Computed values

We ran HSE06 on PbBaCs₂F₆ (Fm3̄m, cubic) and found that its calculated least direct gap is 6.09 eV, its calculated band gap with spin-orbit coupling is 5.48 eV and its calculated least direct gap with spin-orbit coupling is 5.54 eV. We ran HSE06 on K₂S₃ (Cmc2₁, orthorhombic) and found that its calculated least direct gap is 2.42 eV and its calculated band gap with spin-orbit coupling is 2.35 eV. We ran HSE06 on IO₂F (P2₁2₁2₁, orthorhombic) and found that its calculated least direct gap is 4.31 eV, its calculated band gap with spin-orbit coupling is 3.96 eV and its calculated least direct gap with spin-orbit coupling is 4.01 eV. We ran r2SCAN on TaRuZnO₆ (P4₂nm, tetragonal) and found that its calculated least direct gap is 0.95 eV and its calculated band gap with spin-orbit coupling is 0.85 eV. We ran HSE06 on C19H14O2 (P-1) and found that its calculated least direct gap is 4.37 eV and its calculated band gap with spin-orbit coupling is 4.28 eV. We ran HSE06 on Cs3SrPu2O9 (Cm) and found that its calculated least direct gap is 2.40 eV. We ran HSE06 on KFrI₂ (R3̄m, rhombohedral) and found that its calculated least direct gap is 4.65 eV, its calculated band gap with spin-orbit coupling is 4.29 eV and its calculated least direct gap with spin-orbit coupling is 4.29 eV. When TcPdI₆ (C2/m, monoclinic) is calculated with HSE06, the calculated least direct gap is 1.07 eV. We ran HSE06 on SnZnK₂Te₄ (I4̄2m, tetragonal) and found that its calculated least direct gap is 1.60 eV, its calculated band gap with spin-orbit coupling is 1.12 eV and its calculated least direct gap with spin-orbit coupling is 1.60 eV. We ran HSE06 on pyrite-type RuSe₂ and found that its calculated least direct gap is 1.40 eV and its calculated band gap with spin-orbit coupling is 1.25 eV. In experiments on it, the optical gap is 1.0 eV (300 K, direct). We ran HSE06 on Li2TbSbS4 (P2/m) (remark: 4f levels left out) and found that its calculated least direct gap is 2.43 eV, its calculated band gap with spin-orbit coupling is 1.94 eV and its calculated least direct gap with spin-orbit coupling is 2.38 eV. We ran r2SCAN+U on Mo₂ScBa₃O₉ (Cm, monoclinic) and found that its calculated least direct gap is 1.20 eV. When Co₂LiTeO₆ (P1, triclinic) is calculated with HSE06, the calculated least direct gap is 2.25 eV and the calculated band gap with spin-orbit coupling is 1.84 eV. We ran HSE06 on RuRbAsO₆ (P312, trigonal) and found that its calculated least direct gap is 1.76 eV and its calculated band gap with spin-orbit coupling is 1.68 eV. When B3N3Cl6 (R3) is calculated with HSE06, the calculated least direct gap is 4.19 eV and the calculated band gap with spin-orbit coupling is 4.13 eV. We ran HSE06 on Sr6Br7Cl5 (Amm2) and found that its calculated least direct gap is 5.91 eV and its calculated band gap with spin-orbit coupling is 5.86 eV.